When a neutral Sb vacancy (5-fold site) in Sr2Rh4BiSb3 (space group C222) (30-atom cell) is calculated with MS-B86bl, the N(E) within ~0.4 eV of EF is 0.591 states/eV per atom.

When Ti4AgAl5 (space group P4/mmm, tetragonal) is calculated with DFT-r2SCAN, the E_f is -0.38 eV/atom.

When the (010) face of Ga3NPSb (space group Cm, monoclinic) (d_slab = 3.7 Å) is calculated with DFT-HSE06 (remark: doubtful: it includes the strain energy of another functional's geometry), the surface formation energy is 0.33 J/m2.

When a neutral Al interstitial in LaMn2Al2C (space group P4/mmm) (24-atom cell, from the pure elements) is calculated with DFT (LDA) (remark: doubtful: it includes the strain energy of another functional's geometry), the formation enthalpy is 2.02 eV.

We ran DFT-PBEsol on Rb2CaH4 (space group I4/mmm, tetragonal) and found that its hole eff. mass (directional harmonic avg.) is 1.360 m0.

We ran DFT-r2SCAN on SrMgAu2Zn (space group C2, monoclinic) and found that its N(E) within ~0.4 eV of EF is 0.434 states/eV per atom.

When a Pd_{Ru} center in V2Ru (space group I4/mmm, tetragonal) (sublattice concentration 1/9) is calculated with DFT-r2SCAN, the N(E) within ~0.4 eV of EF is 0.874 states/eV per atom.

We ran r²SCAN+rVV10 on a neutral V_{Mg} center (site 2 of 3) in Mg3CdZn2Se6 (space group Cm, monoclinic) (36 atoms per supercell, pure elements as reference) and found that its formation enthalpy is 5.37 eV.

When Sc2Ni2Se7 (space group Fd-3m, cubic) is calculated with DFT-PBEsol, the N(E) within ~0.4 eV of EF is 0.405 states/eV per atom.

We ran r²SCAN+rVV10 on a Pb_{Ge} center in Li2VGeO5 (space group P4/nmm, tetragonal) (sublattice concentration 1/4) and found that its net spin magnetization integrated over the cell is 2 Bohr magnetons and its largest single-site spin moment (m_max) is 0.418 Bohr magnetons.

When a neutral Au_{i} center in Ca2AuZn4Si3 (space group P-4m2, tetragonal) (30 atoms per supercell, pure elements as reference) is calculated with PET-OMAD-S (machine-learned potential), the formation enthalpy is 1.15 eV.

We ran DFT-r2SCAN on the (010) face of double perovskite La2NiPtO6 (d_slab = 5.7 Å) and found that its magnetic moment is 0.20 μ_B/atom.

When FeNi5 (space group P4/mmm, tetragonal) is calculated with DFT (LDA), the computed band gap Eg is 0.00 eV.

We ran DFT-PBEsol on a Rb_{Sr} center (6-fold site) in Sr3SiO5 (space group P4/ncc, tetragonal) (sublattice concentration 1/12) and found that its energy of substitution is 4.42 eV.

When HfGe3Si2N8 (space group C2/m, monoclinic) is calculated with M06-SX, the computed widest DOS gap near the Fermi level EF is 2.833 eV and the computed energy gap between occupied and unoccupied states is 2.833 eV.

We ran MACE-MPA-0 (machine-learned potential) on Mo substituting for Ta (site 1 of 3) in Ta5In (space group C2/m) (1 in 20) and found that its energy of substitution is -0.07 eV.

When V8Sn (space group I4/mmm, tetragonal) is calculated with DFT-r2SCAN, the cell volume per atom is 14.2 Å3/atom.

When the (001) face of PuSb (space group Fm-3m, cubic) (d_slab = 6.2 Å) is calculated with HSEsol (remark: doubtful: it includes the strain energy of another functional's geometry), the surface formation energy is 0.17 J/m2.

When a neutral O_{i} center in Cd2GeSe4 (space group I-4, tetragonal) (35 atoms per supercell, pure elements as reference) is calculated with SevenNet-0 (machine-learned potential), the formation enthalpy is -0.58 eV.

We ran EAM (force field) on Ti3AgAl4 (space group P2/m, monoclinic) and found that its Hill-averaged shear modulus GH is 21.62 GPa, its Young's modulus (Voigt–Reuss–Hill average) is 58.59 GPa and its νH is 0.355.

We ran DFT (LDA) on a Se_{Zn} center (site 1 of 8) in ZnS (space group P3m1, trigonal) (sublattice concentration 1/24) (remark: doubtful: it includes the strain energy of another functional's geometry) and found that its energy of substitution is 3.62 eV.

We ran DFT-HSE06 on a Hg_{In} center in YSc2InN4 (space group Imma, orthorhombic) (sublattice concentration 1/4) (remark: doubtful: the moment doesn't fit the electron count, so bands are partly filled on this k-mesh) and found that its computed widest DOS gap near the Fermi level EF is 1.188 eV, its computed energy gap between occupied and unoccupied states is 0.000 eV, its net spin magnetization integrated over the cell is 0.750 Bohr magnetons and its largest single-site spin moment (m_max) is 0.115 Bohr magnetons.

We ran DFT-PBEsol on Ti2Ge (space group I4/mmm, tetragonal) and found that its computed band gap Eg is 0.00 eV.

When KNaSrCaBr6 (space group R3, rhombohedral) is calculated with DFT-PBEsol, the theoretical density is 3.266 g/cm^3, the mean nearest-neighbor separation is 2.934 Å, the lattice parameter along the a axis is 7.680 Å, the unit cell dimension c is 19.98 Å, the average distance from Sr to its 6 nearest neighbors is 3.015 Å and the average distance from Ca to its 6 nearest neighbors is 2.886 Å.